- hexagonal Y3Mg3PdCuGa [P-6]: r2SCAN nearest neighbours (Mg–Cu) 2.69 Å, nearest neighbours (Mg–Ga) 2.92 Å, nearest neighbours (Mg–Pd) 2.96 Å, nearest neighbours (Y–Pd) 2.97 Å
- tetragonal Sc5Mg2Pd2Pt [P4/mbm]: r2SCAN nearest neighbours (Sc–Pd) 2.68 Å, nearest neighbours (Sc–Pt) 2.82 Å, nearest neighbours (Mg–Pd) 3.03 Å
- orthorhombic Y3Pt3InSn2 [Amm2]: r2SCAN nearest neighbours (Pt–Sn) 2.76 Å, nearest neighbours (Pt–In) 2.81 Å, nearest neighbours (Y–Pt) 3.01 Å
- orthorhombic SrNi2Si2 [Fddd]: r2SCAN nearest neighbours (Ni–Si) 2.27 Å, nearest neighbours (Sr–Ni) 3.21 Å
- Sr5LaAg6 [Immm]: r2SCAN nearest neighbours (La–Ag) 3.24 Å, nearest neighbours (Sr–Ag) 3.32 Å
- tetragonal Ti2RuIn [P4/mmm]: r2SCAN nearest neighbours (Ti–Ru) 2.63 Å, nearest neighbours (In–In) 3.03 Å
- cubic ZrIrPdSn [F-43m]: r2SCAN nearest neighbours (Ir–Sn) 2.84 Å, nearest neighbours (Zr–Ir) 2.84 Å, nearest neighbours (Zr–Pd) 2.84 Å
- monoclinic Au6In2Sn [C2/m]: r2SCAN nearest neighbours (Au–Au) 2.79 Å, nearest neighbours (Au–In) 2.80 Å, nearest neighbours (Au–Sn) 2.81 Å
- ZnIn4 [I4/m]: r2SCAN nearest neighbours (Zn–In) 3.15 Å
- orthorhombic Hf2NbVGe2 [Immm]: r2SCAN nearest neighbours (V–Ge) 2.66 Å, nearest neighbours (Nb–V) 2.67 Å, nearest neighbours (Hf–Ge) 2.75 Å
- rhombohedral Fe3V2W(PO4)6 [R3]: r2SCAN+U nearest neighbours (P–O) 1.50 Å, nearest neighbours (Fe–O) 1.92 Å, nearest neighbours (W–O) 1.92 Å, nearest neighbours (V–O) 2.15 Å
- orthorhombic La4Ni13C4 [Cmmm]: r2SCAN nearest neighbours (C–C) 1.36 Å, nearest neighbours (Ni–C) 1.88 Å, nearest neighbours (Ni–Ni) 2.44 Å, nearest neighbours (La–Ni) 2.65 Å